DFT results

## Hg1 P2 (Pna2_1), conduction electrons
HSE06 with spin–orbit coupling results
highest power factor over relaxation time (300 K): 15 ×10¹⁰ W/(m K² s)
highest power factor over relaxation time (600 K): 37 ×10¹⁰ W/(m K² s)
highest power factor over relaxation time (900 K): 60 ×10¹⁰ W/(m K² s)

## Ag3 S8 Te1 Y3 (R-3m), conduction electrons
HSE06 with spin–orbit coupling results
highest power factor over relaxation time (300 K): 11 ×10¹⁰ W/(m K² s)
highest power factor over relaxation time (600 K): 26 ×10¹⁰ W/(m K² s)
highest power factor over relaxation time (900 K): 33 ×10¹⁰ W/(m K² s)